{"formula": "amorphous In-Ga-Zn-O (In:Ga:Zn = 10:1:1)", "case": "O atom (bonded to 4 In; 3.04 Å from the defect) at an O vacancy with one H 2.5 Å away (charge -1; as H on metal; the missing O was bonded to 2 In and 1 Ga; the metals nearest to the vacant site are In at 1.4 Å, Ga at 1.6 Å, In at 2.2 Å, In at 3.2 Å and In at 3.5 Å)", "xc": "HSE06 on r2SCAN geometries", "remark": "such values missed their lab check; a learned potential made the glass; metals trap two of the electrons, and in HSE06 such forms are almost never as stable as charge +1", "oxygen-17 quadrupolar coupling C_Q [MHz]": -1.90}
{"formula": "am-InGaZnO₄", "case": "O atom (bonded to 2 Ga and 1 Zn; 3.02 Å from the defect) at an O vacancy (charge +2; the missing O was bonded to 1 In, 1 Ga and 2 Zn; nearest metals Zn at 1.9 Å, Ga at 2.0 Å, Zn at 2.4 Å, In at 2.5 Å and Ga at 3.2 Å)", "xc": "r²SCAN", "remark": "such values missed their lab check; a learned potential made the glass", "oxygen-17 quadrupolar coupling C_Q [MHz]": 6.24, "ηQ": 0.39}
{"formula": "HfO₂ on (001)-oriented Ge", "case": "Ge dangling bond (backed by three Ge) with added Cl (charge 0; 0.2 Å into the amorphous HfO2 from the interface; nearest its centre are Cl at 1.1 Å, Ge at 1.1 Å and Ge at 3.0 Å) in a stack", "xc": "PBEsol on HSE06 geometries", "remark": "atoms' shifts narrowly missed their lab check; one small model of the interface; includes a wider rearrangement of the stack", "initial-state shift in the 4f binding energy of one hafnium atom caused by the defect centered 4.1 Å away [eV]": 0.23, "initial-state shift in the 1s binding energy of one oxygen atom caused by the defect centered 4.1 Å away [eV]": -0.14, "initial-state shift in the 1s binding energy of one oxygen atom caused by the defect centered 4.4 Å away [eV]": 0.16, "mean initial-state Ge 2p core-electron binding energy shift (ΔCEBE) induced by the defect on 2 atoms lying 4.5 Å from its centre [eV]": 0.08}
{"formula": "a single Ir adatom at a B step (with a triangular microfacet) of Pt(111)", "xc": "transition-state theory on RPBE with PBEsol's prefactor", "remark": "the same calculation in r2SCAN+rVV10 missed its lab check on barriers; functionals disagree on its spin", "k_hop,down per path (T = 25 °C) [s⁻¹]": 1.7, "k_hop,down per path (T = 100 °C) [s⁻¹]": 490, "k_hop,down per path (T = 250 °C) [s⁻¹]": 300000, "k_hop,down per path (T = 400 °C) [s⁻¹]": 1.1e+07}